At the rev-vdW-DF2 level, SO2Cl2 (Fdd2) shows a formation energy of -0.86 eV per atom.
At the MACE-MPA-0+D3(BJ) (machine-learned potential) level, Cd₂Mg₂S₃Te (R3m) shows a formation energy of -0.88 eV per atom.